Calculated properties

| Formula | Symmetry | Case | Theory | Remark | Result |
|---|---|---|---|---|---|
| α-cristobalite SiO2(101) with 4.9 single silanols per nm² | - | band of the C-C stretch of CH bonded to two C and Ru (the lower in wavenumber of 2 such; one mode per cell) at the reacting site before the step O-Ru(C5H5)(CO)2* + H2O → O-Ru(OH)(CO)2* + CpH (earlier: RuCpEt(CO)2 binds at O-H and loses Et as C2H6), 1.6 nm² cell | PBEsol | - | mean bond length ⟨r⟩ of the stretching bonds 1.430 Å |
| cubic Ni3Si | #221 | vacancy-mediated migration of vanadium, occupying the Ni lattice site, associated with a missing Ni atom | PBEsol on r2SCAN geometries | not checked against measurements | solute–vacancy binding energy (positive = attractive) 0.05 eV |
| gaseous Mo(CO)5(PMe3) | - | name: pentacarbonyl(trimethylphosphine)molybdenum | G0W0@ωB97X-D3(BJ)//ωB97X-D3(BJ) | not checked against measurements | ionisation energy of occupied level 13, counted from the highest, degenerate levels grouped 15.6 eV; ionisation energy of occupied level 14, counted from the highest, degenerate levels grouped 16.0 eV; ionisation energy of occupied level 15, counted from the highest, degenerate levels grouped 18.2 eV; ionisation energy of occupied level 16, counted from the highest, degenerate levels grouped 18.3 eV; ionisation energy of occupied level 17, counted from the highest, degenerate levels grouped 18.4 eV; ionisation energy of occupied level 18, counted from the highest, degenerate levels grouped 18.8 eV |
| initially bare TiN(100), then modified (added O: 5.6 per nm²) | - | recoil ejection of TiO2 from the surface, kick along the outward normal to the group TiO2 as a whole with ligands that it shared with its neighbours, which has 2 Ti-N and 2 O-Ti bonds to the surface and whose Ti lies 1.04 Å below the highest atom, 0.71 nm² cell at 0 K, one trajectory after a recoil of 16.89 eV | r2SCAN molecular dynamics | - | TiO2 kinetic energy perpendicular to the surface at 92.36 fs 2.16 eV; TiO2 kinetic energy perpendicular to the surface at 117.52 fs 1.55 eV |
| N_O with added H near the a-Al2O3/a-In3GaZn2O8 interface | - | a-In3GaZn2O8 side of interface 1, d = 0.1 Å | HSE06 | one site in one model | total spin magnetic moment (q = +1) 1 Bohr magnetons; peak single-atom spin from Hirshfeld population analysis, on N, in the +1 charge state 0.76 Bohr magnetons |
| amorphous In-Zn-O with In:Zn = 1:2 | - | O atom (bonded to 2 In and 2 Zn; 2.71 Å from the defect) at an O vacancy holding one H (charge -1; as H on metal; the missing O was bonded to 5 Zn; nearest metals Zn at 1.8 Å, Zn at 1.9 Å, Zn at 2.1 Å, Zn at 2.2 Å and Zn at 2.3 Å) | r²SCAN | not checked against measurements; a learned potential made the glass; it may ionize in a larger cell; metals trap two of the electrons, and in HSE06 such forms are almost never as stable as charge +1; without the cell's charged background, about 0.2 eV higher per unit of positive charge; with the core hole its sign may differ | initial-state O 1s core-level binding energy shift relative to the O average in the defect-free film -0.26 eV; initial-state ΔBE(O 1s) vs. the same atom without the defect -0.14 eV |
| monoclinic HfO2 | P21/c | Nb on Hf's site next to Si on Hf's site, net spin 1 μB at charge 0 and 2 μB at charge -1, in a metastable form at charge -1 | r²SCAN | from an extrapolated curve; such values missed their lab check | lattice relaxation energy in charge state -1, starting from the relaxed structure of charge state 0 0.70 eV; Huang–Rhys factor in charge state -1, starting from the geometry of charge state 0 14 |
| hydrolysis of the Ge–O bond in the GeO2 cluster model Ge(OH)3-OGe(OH)3 by H2O in aqueous solution | - | 2 additional explicit water molecules, pure water, associative pathway, not the lowest one found | r2SCAN-D4/SMD//B3LYP-D4 | this method missed its lab check | Gibbs energy of activation at 25 °C taken as the largest increase from the reactants or any preceding minimum 44.4 kJ/mol |
| vitreous GeSe2 | - | reaction Se-Se + H2S → Se-SH + H-Se of one molecule with one Se-Se bond, at one 2.36 Å bond picked as typical, with the attacked Se bonded to 1 Se and 1 Ge, and the leaving Se to 1 Ge and 1 Se at an angle of 98° to the bond | PBE0-D3(BJ) on r2SCAN+rVV10 geometries | not checked against measurements; a learned potential made the glass | ΔE(free molecule + empty glass → pre-reaction complex) -0.34 eV |
| the reaction N2O* → NO* + N* on Ir(111) precovered with 3.1 acac per nm² | - | 1.61 nm² cell, acac: acetylacetonate | optB88-vdW//rev-vdW-DF2 | the same calculation in rev-vdW-DF2 missed its lab check on clean surfaces' barriers; the layer has a lower arrangement that the search missed; the barrier may be far too high, as the path may not begin at the reactant's lowest pose; the search may have missed a lower arrangement of the layer | E_TS − E(gas-phase reactant) 0.09 eV |
| alpha-Al2O3 | R-3c | N on O's site next to a vacancy of O, net spin 0 μB at charge +3 and 1 μB at charge +2, in a metastable form at charge +3 | HISS | - | ΔQ in the one-dimensional configuration coordinate diagram (+3/+2) 4.09 amu^½ Å; maximum displacement of any atom between the q = +3 and q = +2 geometries 0.65 Å |
| amorphous In-Ga-Zn oxide (In:Ga:Zn = 5:1:3) | - | O atom (neighbours Ga at 1.92 Å (which has 4 O), Zn at 2.04 Å (4 O), Zn at 2.16 Å (5 O), In at 2.25 Å (5 O); 2.76 Å from the defect) at an O vacancy holding one H (charge +1; as H on metal; the missing O was bonded to 2 In and 2 Zn; nearest metals Zn at 1.8 Å, In at 2.2 Å, In at 2.2 Å, Zn at 2.9 Å and Zn at 3.5 Å) | r²SCAN | such values missed their lab check; a learned potential made the glass | ¹⁷O quadrupolar coupling constant C_Q 2.63 MHz; electric-field-gradient (EFG) asymmetry η 0.46 |
| initially bare Si(100), with buckled dimers (p(2×2)), after adding 13.5 F per nm² | - | one impact of a neutral 25 eV Xe atom, incident along the normal, aimed at a point 0.1 Å from the highest Si atom, on a line that passes 1.30 Å from F 0.8 Å above the top and 1.50 Å from F 0.6 Å above the top, slab at 0 K | r2SCAN molecular dynamics | not checked against measurements; the slab is thin for this impact; one trajectory, not a mean | reflected Xe kinetic energy 1.31 eV; fraction of incident energy retained by the reflected Xe 5.2 %; angle between the outgoing direction of the reflected Xe and the surface normal 21 °; angle between the incoming and outgoing velocity vectors of the reflected xenon 159 ° |
| anatase TiO2 | I41/amd | Y on Ti's site, net spin 1 μB at charge 0 and 0 μB at charge -1 | HSE06 | the same atoms are lower as another defect; such barriers missed their lab check, and real ones can be far lower | electron capture barrier E_b (classical, CCD, initial charge state q = 0) 0.26 eV |
| the transition state of the gas-phase protolysis Al(CH3)2Cl + CH3SH → Al(CH3S)(CH3)Cl + CH4 | - | singlet path | ωB97X-D3(BJ) | - | abs(ν_imag) 1240 1/cm; aluminum–hydrogen interatomic distance for the additional bond joining the reactants 1.83 Å; Mayer bond order for the additional inter-reactant Al-H bond 0.15; Σq_Hirshfeld (atoms of reactant 1) -0.08 e |
| the reaction Ti(N(CH3)2)4* → Ti(CH3NCH2)(N(CH3)2)3* + H* on Si-terminated C54-TiSi2(111) precovered with 5.5 I per nm² | - | 1.82 nm² cell | RPBE//rev-vdW-DF2 | the barrier may be too high, as the path starts above the reactants' lowest state; the reactant is unbound in this method, so this means little | forward barrier E_a,fwd, referenced to the adsorbed reactant 1.00 eV |
| gas-phase ion-pair formation e⁻ + GaCl(NMe2) → GaCl⁻ + NMe2⁺ (rearranged) + e⁻ | - | - | CCSD(T)//ωB97X-D3(BJ) | not checked against measurements | minimum energy thermochemically required for the reaction at 0 K 6.45 eV |
| monoclinic ZrO2 | #14 | Pt_{Zr} defect, net spin moment: 2 μB for charge +2, 1 μB for charge +1 | DD-r2SCAN + one-dimensional multiphonon theory with HSE06 coupling | the same atoms are lower as another defect; the carrier changes its orbital on the way; the host also self-traps holes; from an extrapolated curve; other routes probably dominate; such values missed their lab check badly, and real capture can be far faster | hole trapping cross-section at room temperature, direct multiphonon mechanism, trap charge +1 before capture 3.7e-19 cm² |
| cyclo[C(CHCHO)CHCHCHCH] adsorbed on Rh(100) | - | - | rev-vdW-DF2 | - | nearest-neighbour O_ads–Rh_surf distance 2.02 Å; nearest-neighbour C_ads–Rh_surf distance 2.12 Å; length of the O–C bond in the adsorbed state 1.33 Å; largest C-C bond length inside the adsorbate 1.48 Å |
| gas-phase reaction AlMeCl2(OH2) → AlMeCl2 + H2O | - | - | a collision-limit estimate on r2SCAN-D4//PBE0-D3(BJ) | not checked against measurements | log10 of an upper bound on the high-pressure rate constant in s⁻¹ at 200 °C 6.5; log10 of an upper bound on the high-pressure rate constant in s⁻¹ at 300 °C 8.4; log10 of an upper bound on the high-pressure rate constant in s⁻¹ at 400 °C 9.7 |
| amorphous In-Ga-O with In:Ga = 1:1 | - | O atom (neighbours Ga at 2.01 Å (which has 4 O), In at 2.17 Å (5 O), In at 2.19 Å (6 O), In at 2.22 Å (5 O); 1.63 Å from the defect) at an O vacancy (charge +2; the missing O was bonded to 4 In; nearest metals In at 2.1 Å, In at 2.2 Å, In at 2.2 Å, In at 2.2 Å and Ga at 3.4 Å) | HSE06 ΔSCF on r2SCAN geometries | not checked against measurements; a learned potential made the glass; without the cell's charged background, about 0.2 eV higher per unit of positive charge | O 1s chemical shift in binding energy, referenced to the average of all O sites in the defect-free film 0.64 eV |
| clean (10-10) surface of GaN | - | reaction N2H4(g) → N2H3* + H* (dissociative adsorption; N2H3 goes to the Ga atom and H to the N atom) at two top atoms that face each other across a trough (bare Ga and bare N), 1.32 nm² surface cell | r2SCAN+rVV10 | - | new N-Ga bond length in the product 1.97 Å; new H-N bond length in the product 1.02 Å |
| orthorhombic Si2N2O | #36 | F_{O}–N_{O} complex, charge +1, spin 1/2, about Cs symmetry, nucleus: O with 2 Si at 1.62 to 1.63 Å, 5.18 Å from the atom with the most spin, mean of 2 alike | PBEsol on HSE06 geometries | - | isotropic part of the ¹⁷O hyperfine tensor -2.95 MHz; axial component of the ¹⁷O hyperfine tensor, (A∥ − A_iso)/2 -0.72 MHz; electric quadrupole interaction constant eQV_zz/h of O-17 -4.93 MHz; atomic spin population (Voronoi partitioning) 0.004 electrons |
| a Ge dangling bond (backed by two Ge and one O) with added NH2 near the interface of GeO2 on Ge(001) | - | 0.8 Å into the Ge from interface 1 | HSE06 | one site in one model; the site was built around H, so may be tight; a lower structure may be missing; the passivant also bonds to other atoms; its depth differs with its charge; not checked against measurements | binding energy with respect to a gas-phase NH2 radical, positive when bound, with charge q = 0 before and after 3.29 eV; binding energy relative to the gas-phase NH2 radical (positive when bound), Fermi energy at the VBM of Ge 3.29 eV; E_bind (gas-phase NH2 radical reference, >0 = bound), E_F at midgap of Ge 3.21 eV; energy to remove the bound NH2 as a free radical, with E_F at the CBM of Ge 2.88 eV |